Computed values

Q: What does r2SCAN give for ordered Zn₀.₅Hg₀.₅Se (Cm, no. 8) (uniaxially strained by +1% along [001]) (remark: without LO-TO splitting)?
A: The highest zone-center phonon is 204 cm-1.